triclinic IO3 [P-1] by r2SCAN+rVV10 => exfoliation energy per unit area 24.2 meV Å⁻², exfoliation energy per atom 68 meV per atom, IE (monolayer) 8.39 eV
triclinic Bi10Ca2O17 [P1] by r2SCAN+rVV10 => exfoliation energy per unit area 25.4 meV Å⁻², exfoliation energy per atom 45 meV per atom, ΔV_vac across the monolayer 0.29 eV
monoclinic CrAsS4 [C2/m] by r2SCAN+rVV10 => exfoliation energy per unit area 18.6 meV Å⁻², exfoliation energy per atom 62 meV per atom, exfoliation energy from a more stable stacking 18.9 meV Å⁻², IE (monolayer) 6.29 eV
Rh2Se [Cmcm] by r2SCAN+rVV10 => exfoliation energy per unit area 28.7 meV Å⁻², exfoliation energy per atom 70 meV per atom, N(EF) of the monolayer 0.47 per eV per atom, Φ_monolayer 4.68 eV, layer thickness between outermost atomic planes 4.90 angstrom
triclinic ZnSb2F12 [P-1] by r2SCAN+rVV10 => exfoliation energy per unit area 18.2 meV Å⁻², exfoliation energy per atom 29 meV per atom, IE (monolayer) 11.20 eV
orthorhombic Au2CaGeSe4 [I222] by r2SCAN+rVV10 => exfoliation energy per unit area 23.6 meV Å⁻², exfoliation energy per atom 138 meV per atom, IE (monolayer) 6.14 eV, monolayer electron affinity χ 3.74 eV
trigonal Pd3P2S8 [P-3m1] by r2SCAN+rVV10 => exfoliation energy per unit area 23.6 meV Å⁻², exfoliation energy per atom 75 meV per atom, IE (monolayer) 6.76 eV, monolayer electron affinity χ 4.64 eV, layer thickness between outermost atomic planes 8.67 angstrom
rhombohedral Bi2GeS4 [R-3m] by r2SCAN+rVV10 => exfoliation energy per unit area 17.3 meV Å⁻², exfoliation energy per atom 34 meV per atom, IE (monolayer) 6.25 eV
rhombohedral BiAsTeSe2 [R3m] by r2SCAN+rVV10 => exfoliation energy per unit area 21.4 meV Å⁻², exfoliation energy per atom 61 meV per atom, ΔV_vac across the monolayer 0.63 eV, layer thickness between outermost atomic planes 6.83 angstrom
hexagonal GeSe [P63mc] by r2SCAN+rVV10 => exfoliation energy per unit area 28.3 meV Å⁻², exfoliation energy per atom 173 meV per atom, ΔV_vac across the monolayer 0.31 eV, layer thickness between outermost atomic planes 1.43 angstrom
orthorhombic LaI2Cl [Cmcm] by r2SCAN+rVV10 => exfoliation energy per unit area 11.0 meV Å⁻², exfoliation energy per atom 58 meV per atom, exfoliation energy from a more stable stacking 12.3 meV Å⁻², IE (monolayer) 6.71 eV
triclinic PoS [P1] by r2SCAN+rVV10 => exfoliation energy per unit area 23.0 meV Å⁻², exfoliation energy per atom 168 meV per atom, ΔV_vac across the monolayer 0.73 eV, layer thickness between outermost atomic planes 1.95 angstrom
monoclinic PtNiSe4 [P2/m] by r2SCAN+rVV10 => exfoliation energy per unit area 25.6 meV Å⁻², exfoliation energy per atom 99 meV per atom, IE (monolayer) 5.56 eV
orthorhombic ordered InSe0.75S0.25 [Pmn21] by r2SCAN+rVV10 => exfoliation energy per unit area 11.5 meV Å⁻², exfoliation energy per atom 38 meV per atom, exfoliation energy from a more stable stacking 26.8 meV Å⁻², IE (monolayer) 5.48 eV
FePS3 [C2/m] by r2SCAN+rVV10 => exfoliation energy per unit area 17.8 meV Å⁻², exfoliation energy per atom 54 meV per atom, IE (monolayer) 5.55 eV, monolayer electron affinity χ 4.93 eV
VWTe4 [Cm] by r2SCAN+rVV10 => exfoliation energy per unit area 26.2 meV Å⁻², exfoliation energy per atom 97 meV per atom, N(EF) of the monolayer 0.35 per eV per atom, ΔV_vac across the monolayer 0.08 eV, layer thickness between outermost atomic planes 4.12 angstrom
monoclinic YCeC2Br2 [Cm] by r2SCAN+rVV10 => exfoliation energy per unit area 14.1 meV Å⁻², exfoliation energy per atom 32 meV per atom, N(EF) of the monolayer 0.39 per eV per atom, Φ_monolayer 4.71 eV, monolayer total magnetic moment 0.92 μB per formula unit
GaSBr [Pca21] by r2SCAN+rVV10 => exfoliation energy per unit area 12.8 meV Å⁻², exfoliation energy per atom 41 meV per atom, IE (monolayer) 7.53 eV, monolayer electron affinity χ 3.90 eV, layer thickness between outermost atomic planes 5.94 angstrom
monoclinic ScTe3 [P21/m] by r2SCAN+rVV10 => exfoliation energy per unit area 21.0 meV Å⁻², exfoliation energy per atom 59 meV per atom, N(EF) of the monolayer 0.27 per eV per atom, Φ_monolayer 5.22 eV, layer thickness between outermost atomic planes 7.49 angstrom
hexagonal MoTe2 [P-6m2] by r2SCAN+rVV10 => exfoliation energy per unit area 20.8 meV Å⁻², exfoliation energy per atom 76 meV per atom, exfoliation energy from a more stable stacking 22.5 meV Å⁻², IE (monolayer) 5.08 eV
tetragonal PbRaF4 [P4/nmm] by r2SCAN+rVV10 => exfoliation energy per unit area 21.0 meV Å⁻², exfoliation energy per atom 36 meV per atom, IE (monolayer) 5.91 eV
monoclinic C7H14AgF3O3S4Si [P21] by r2SCAN+rVV10 => exfoliation energy per unit area 8.8 meV Å⁻², exfoliation energy per atom 7 meV per atom, IE (monolayer) 4.79 eV, monolayer electron affinity χ 1.17 eV
Ba2Rh2SnSi [P4mm] by r2SCAN+rVV10 => exfoliation energy per unit area 39.5 meV Å⁻², exfoliation energy per atom 118 meV per atom, N(EF) of the monolayer 0.85 per eV per atom, ΔV_vac across the monolayer 0.22 eV, monolayer total magnetic moment 0.25 μB per formula unit
rhombohedral ReAg2Br6 [R-3] by r2SCAN+rVV10 => exfoliation energy per unit area 15.0 meV Å⁻², exfoliation energy per atom 68 meV per atom, IE (monolayer) 6.36 eV